r2SCAN+rVV10//rev-vdW-DF2 run on CH* on Si-terminated PtSi(011) (axis setting b < a < c), simulation cell of 1.58 nm² in the surface plane (remark: not checked against measurements; the surface itself rearranges; may be too high, as it was run without spin; the thin slab's top layer has slid) finished: E_f per adsorbate at 10.8 nm⁻² (average, referenced to CH₄(g) and H₂(g)) = 2.09 eV
r²SCAN run on InGaZnO₄ [P2/m], oxygen–aluminum defect pair (Oᵢ–Al_Ga), cation-ordered phase, lowest-total-energy configuration at each defect charge (remark: the supercell may bias an open shell's anisotropy; not checked against measurements) finished: minimum eigenvalue of the elastic dipole tensor P(q = +1), electron chemical potential at the VBM (positive for a defect that expands the host) = 3.3 eV, elastic dipole tensor, middle principal component, q = +1, EF at VBM, positive if the defect expands the lattice = 6.1 eV, elastic dipole tensor, max. principal value (q = +1, EF at VBM, > 0 for expansion) = 18.5 eV
HSE run on V_O + S near the interface of a-HfO₂ on a-InGaZn₄O₇, distance from interface 1 into the amorphous InGaZn₄O₇: 0.6 Å (remark: one site in one model; a metastable level; the glass itself may hold the carrier; includes a wider rearrangement of the stack; this method missed its lab check) finished: (+3/+2) charge transition level above the a-InGaZn₄O₇ VBM = 0.98 eV
PBEsol ΔSCF on r2SCAN+rVV10 geometries run on pristine MgO(100), O atom (bonded to 2 H, and to Mg of the surface; donating an H bond to O) of intact adsorbed H2O, θ = 0.71 nm⁻² (remark: not checked against measurements) finished: O 1s CLS relative to O coordinated to 2 H in an isolated H₂O molecule = -2.07 eV
GGA-PBEsol run on otherwise hydrogen-terminated Si(110) surface, band of the umbrella of GeH3 bonded to Ge (one mode per cell) at the reacting site before the step GeH3* → GeH* + H2(g) (at two bonded surface atoms (Ge-GeH3 and Ge-H)), lateral cell size 1.3 nm² (remark: not checked against measurements; rough, from few k-points) finished: IR band intensity per simulation cell (sum over both field directions parallel to the surface) = 170 km/mol
harmonic transition-state theory on r2SCAN+rVV10//rev-vdW-DF2 run on reaction Ir(EtCp)(cod)* → Ir(cyclo[C(CHCH3)CHCHCHCH])(cod)* + H* on Ir(111) precovered with 1.2 (EtCp) per nm², 1.61 nm² cell, cod: 1,5-cyclooctadiene (remark: the same calculation in rev-vdW-DF2 missed its lab check on clean surfaces' barriers; the barrier may be too high, as the path starts above the reactants' lowest state; any barrier to entering the layer is left out; may be too fast, as any rise to the separated fragments isn't counted) finished: log10(reaction probability per collision from the gas) at 300 °C, site blocking by the layer ignored = 0.0
transition-state theory on r2SCAN+rVV10 run on Cu (111), bare, reaction HfCp(NMe2)3 → Hf(C5H5)(NMe2)2* + NMe2* (HfCp(NMe2)3 = (cyclopentadienyl)tris(dimethylamido)hafnium) at a full inhibitor layer of butanethiol (bound by BuSH → C4H9S* + ½ H2; 6.1 per nm²), less one molecule per cell,, in-plane cell area 1.48 nm², pressure of the gas 10 Pa (remark: not checked against measurements; a surface atom is drawn up, over an unknown barrier; from a constrained structure, not a true saddle; its electronic state is in doubt; with estimated vibrations) finished: log10 of the prefactor of the reaction from the adsorbed state in s⁻¹ at 250 °C = 9.8, log10 of the surface reaction rate constant relative to the adsorbed state, k in s⁻¹, T = 250 °C = -30.5
r2SCAN ΔSCF on HSE06 geometries run on amorphous Al2O3 on amorphous InGaZnO4, O atom (bonded to 3 Al at 1.73 to 1.94 Å; 2.5 Å from the defect's centre; 5.1 Å into the amorphous Al2O3 from the interface) at an O vacancy (charge +2; 5.1 Å into the amorphous Al2O3 from the interface) in a stack (remark: atoms' shifts narrowly missed their lab check; one small model of the interface; includes a wider rearrangement of the stack) finished: O 1s chemical shift relative to the same atom in the absence of the defect = 0.98 eV
HSE06 (partly with r2SCAN force constants) + T-matrix and Boltzmann transport run on diamond (C), substitutional cerium impurity, uncharged (remark: the same calculation in r2SCAN missed its lab check; rough, as it's largely extrapolated to long waves; from a small supercell, whose images affect the defect strongly) finished: phonon heat conductivity for 1 × 10²¹ defects per cubic centimeter at 300 K = 82.7 W/(m·K)
r²SCAN run on P21/c-phase ZrO₂ with 12.5% of cation sites Gd, 6.25% of cation sites Ti and 3.12% of O sites vacant to compensate charge, fully relaxed Zr₂₆Gd₄Ti₂O₆₂ supercell, one special quasi-random structure finished: average low-frequency dielectric constant at constant strain = 22.8, smallest eigenvalue of the static εr tensor at zero strain change = 17.2, middle principal static relative permittivity at fixed strain = 22.1, largest eigenvalue of the static dielectric tensor at fixed strain = 29.1
optB88-vdW//rev-vdW-DF2 run on reaction Rh(cod)(Cp)* → Rh(cyclo[CH2CH2CHCHCH2CHCHCH])(Cp)* + H* on Rh(111) precovered with 5.1 O per nm², 1.57 nm² cell, cod: 1,5-cyclooctadiene (remark: the same calculation in rev-vdW-DF2 missed its lab check on clean surfaces' barriers) finished: transition-state energy relative to the adsorbed reactant = 0.60 eV, change in transition-state energy from the clean surface, with both energies relative to the gas = -0.18 eV
PBEsol + Landauer transport run on the C54 TiSi2(001) / 4 atomic planes of bcc Ta(110) / bcc Mo(110) junction, listed from the bottom up, matched at 6:15:16 surface cells, strained by up to 4%, each crystal's close-packed rows turned from the last one's by 1° then 0°, with a the shortest axis and c the longest (remark: the same calculation in r2SCAN missed its lab check on sharp joins of pure metals; an idealized interface) finished: specific resistance = 2.63 fΩ m², mean electron reflection probability 1 − ⟨T⟩, incident from the bottom TiSi₂ lead = 53.0 %, electron reflection coefficient R (mean), top Mo side incidence = 78.6 %, Landauer conductance per unit cross-sectional area = 0.2501 ×10¹⁵ S/m²
ωB97X-D3(BJ) run on gaseous YCl2(SH)⁺, doublet, cation of: dichloro(sulfanyl)yttrium finished: maximum Hirshfeld spin population on a single Cl atom = 0.14, Hirshfeld spin population on the sulfanyl ligand = 0.84
HSE06 on r2SCAN geometries run on amorphous 4:2:3 indium-gallium-zinc oxide, O atom (neighbours Ga at 1.87 Å (which has 3 O), Zn at 2.07 Å (5 O), In at 2.12 Å (6 O), In at 2.31 Å (6 O); 3.12 Å from the defect) at an O vacancy (charge +1; the missing O was bonded to 1 In, 1 Ga and 1 Zn; nearest metals Ga at 1.9 Å, Zn at 2.3 Å, In at 2.6 Å, Zn at 3.0 Å and In at 3.5 Å) (remark: not checked against measurements; a learned potential made the glass; it may ionize in a larger cell; this form is never the stable one in HSE06) finished: ¹⁷O a_iso = -45.4 MHz, ¹⁷O hyperfine principal value (smallest in magnitude) = -35.5 MHz, ¹⁷O hyperfine coupling Ayy (intermediate-magnitude principal value) = -36.1 MHz, largest-magnitude principal component of the oxygen-17 hyperfine interaction = -64.6 MHz
r²SCAN run on a-Ga-Zn-O (cation ratio Ga:Zn = 2:1), Ga atom (bonded to 4 O; 3.78 Å from the defect) (the lower in shift of 2 such) at an O vacancy (charge 0; the missing O was bonded to 3 Ga; nearest metals Ga at 1.4 Å, Ga at 1.6 Å, Ga at 2.3 Å, Zn at 3.2 Å and Ga at 3.3 Å) (remark: not checked against measurements; a learned potential made the glass; with the core hole its sign may differ) finished: initial-state ΔBE(Ga 1s) vs. the Ga mean in the defect-free film = 0.08 eV, ΔEB(Ga 1s, initial state) with respect to the same site in the defect-free cell = 0.06 eV
r2SCAN+rVV10 run on a free-standing (010) film of 6 cation layers cut from polar orthorhombic (Pca21) HfO2, polar axis c, with 3 H2O taken up on each face per 26 Å² cell (remark: this method missed its lab check) finished: surface energy (mean of both faces, relative to the crystal and free H2O at 0 K) = -0.6 J/m², adsorption energy per H₂O relative to the bare film (negative if favorable) = -1.578 eV
harmonic transition-state theory on rev-vdW-DF2 run on CHCHC(ads) → CHCC(ads) + H(ads) on Al-terminated Al₃Ta(110) (remark: this method missed its lab check on barriers) finished: log10(k1/s⁻¹), forward step, T = 200 °C = -3.2, log10(k1/s⁻¹), forward step, T = 300 °C = -0.3, log10(k1/s⁻¹), forward step, T = 400 °C = 1.7, log10 of the backward rate constant in site⁻¹ s⁻¹ at 300 °C and unit coverages = 1.4
r²SCAN run on BaF₂ [Fm-3m], decohesion between adjacent (211) planes, fluorite structure, cleaved between atomic layers 1.26 Å apart, both surfaces terminated by Ba and F (remark: not checked against measurements) finished: ideal work of separation to form two surfaces relaxed with (1×1) periodicity = 1.072 J/m², rigid W_sep (both faces together, unrelaxed) = 1.935 J/m², peak tensile stress in unrelaxed cleavage = 9.26 GPa, opening displacement at peak traction = 0.67 angstrom, unrelaxed work of separation per bond broken = 0.35 eV
transition-state theory on r2SCAN-D4//PBE0-D3(BJ) run on gas-phase reaction BMe2(StBu) → BMe2(SH) + Me2C=CH2 (remark: not checked against measurements) finished: log10 of the high-pressure-limit unimolecular rate constant k∞ in s⁻¹ at 200 °C = -8.3, log10 of the high-pressure-limit unimolecular rate constant k∞ in s⁻¹ at 300 °C = -4.4, log10 of the high-pressure-limit unimolecular rate constant k∞ in s⁻¹ at 400 °C = -1.6
HSE06-D3//r2SCAN+rVV10 run on W(NtBu)2(NMe2)2 adsorbed on bare bixbyite In2O3(111), non-dissociative adsorption, θ = 0.56 nm⁻² (remark: not checked against measurements) finished: E_ads (negative for stable adsorption) = -2.73 eV
rev-vdW-DF2//r2SCAN+rVV10 run on clean Si(001)-(2×1) surface with one Ge substituted just below the reaction site, reaction BH3(g) → BH2* + H* (dissociative adsorption) at the two atoms of one dimer (bare Si and bare Si), 2.36 nm² slab cell (remark: not checked against measurements) finished: E_ads of the unreacted molecule (negative = bound) = -1.94 eV, ΔE_rxn from the separated reactants to the product = -1.92 eV
r2SCAN-D4//ωB97X-D3(BJ) run on the gas-phase dissociative electron attachment e⁻ + HfF4(NMe3) → HfF3(NMe3)⁻ + F (remark: not checked against measurements) finished: thermochemical reaction threshold ΔE(0 K) = 6.68 eV
ωB97M-V//PBE0-D3(BJ) run on the gas-phase reaction Ga(OEt)3 + H2S → Ga(OEt)2(SH) + EtOH (remark: not checked against measurements; the reactants first form a complex; the barrier from the reactants' complex may be much higher) finished: enthalpy of activation at 298 K (one step, relative to separated reactants) = -18.8 kJ mol⁻¹, activation Gibbs energy ΔG‡ at 298 K and 1 bar for a single step, with separated reactants as the zero of energy = 27 kJ mol⁻¹, activation Gibbs energy ΔG‡ at 500 K and 1 bar for a single step, with separated reactants as the zero of energy = 59 kJ mol⁻¹, activation Gibbs energy ΔG‡ at 700 K and 1 bar for a single step, with separated reactants as the zero of energy = 91 kJ mol⁻¹
r2SCAN+rVV10 run on wz-ZnO:Li,Y with 4.17% Li and 4.17% Y as percentages of all cation sites, fully relaxed Zn₄₄Li₂Y₂O₄₈ supercell, one special quasi-random structure finished: mean Z*⊥(O), perpendicular to c = -2.08 e, Z*33(O), mean, with axis 3 along c = -2.13 e
optB88-vdW//rev-vdW-DF2 run on adsorbed CH₃CCH on Si-terminated NiSi₂(111) (remark: the same calculation in rev-vdW-DF2 missed its lab check) finished: adsorption energy (negative values indicate binding) = -1.76 eV, formation energy (reference species: CH₄(g), H₂(g)) = 3.01 eV
r2SCAN+rVV10 run on wurtzite AlN alloyed with In at 33.3% of the cation sites, (0001) film, -3% biaxial strain, one Al₃₂In₁₆N₄₈ SQS finished: theoretical density = 5.122 g cm⁻³, effective polar-mode frequency perpendicular to the c-axis = 624 cm^-1, effective polar phonon frequency along c = 590 cm^-1
B3LYP-D4/C-PCM run on first transition state in the aqueous cleavage of the Si-O bond of Si(OH)3-OZr(OH)3 (a cluster model of a silicate of Zr) by F⁻, 3 further explicit waters, etchant at 1 mol/L, associative path; at this point: Si-F forms finished: internuclear distance of the scissile Si–O bond to the leaving group = 1.689 angstrom, imaginary frequency (absolute value) = 182 cm^-1, internuclear distance of the nascent Si–F bond = 2.229 angstrom, entering group–reaction centre–leaving group angle = 78 °
scalar-relativistic MP2 run on two-atom system of uncharged S and Sr in free space, lowest state found, E(AB) − E(A) − E(B) (remark: not checked against measurements) finished: interaction potential at an internuclear distance of 0.5 Å = 1195.4 eV, interaction potential at an internuclear distance of 0.6 Å = 677.7 eV, interaction potential at an internuclear distance of 0.7 Å = 422.2 eV, interaction potential at an internuclear distance of 0.8 Å = 278.3 eV, interaction potential at an internuclear distance of 0.9 Å = 186.6 eV, interaction potential at an internuclear distance of 1 Å = 124.7 eV
HSE06 on r2SCAN geometries run on amorphous In-Ga-Zn oxide (In:Ga:Zn = 1:1:2), Zn atom (bonded to 4 O; 3.57 Å from the defect) at an O vacancy (charge 0; the missing O was bonded to 1 Ga and 2 Zn; nearest metals Ga at 1.5 Å, Zn at 1.6 Å, Zn at 2.0 Å, Zn at 3.5 Å and Zn at 3.6 Å) (remark: such values missed their lab check; a learned potential made the glass) finished: ⁶⁷Zn quadrupole coupling C_Q (eQV_zz/h) = -15.8 MHz
ωB97X-D3(BJ) run on gaseous ZnMeI⁻, doublet, anion of: iodo(methyl)zinc finished: interatomic distance d(Zn-C) = 2.035 angstrom, interatomic distance d(Zn-I) = 2.671 angstrom, C-Zn-I bond angle = 115 °
DFT-LDA run on HfO₂:(Ca,Nb) in the polar Pca2₁ phase, on 3.12% and 6.25% of cation sites respectively, fully relaxed Hf₂₉Nb₂CaO₆₄ supercell, one special quasi-random structure finished: average low-frequency dielectric constant at constant strain = 22.0, clamped static relative permittivity along a (long axis) = 19.9, clamped static relative permittivity along b = 24.6, static relative permittivity εr along the polar c-axis at constant strain = 21.6
CCSD(T)//ωB97X-D3(BJ) run on gas-phase electron-impact dissociative ionization RhS₂ + e⁻ → S⁺ + RhS + 2e⁻ (remark: not checked against measurements; some of this molecule's thresholds have a large triples correction; a ground state's spin is unsure; a species has a lower, rearranged form) finished: thermochemical reaction threshold ΔE(0 K) = 13.50 eV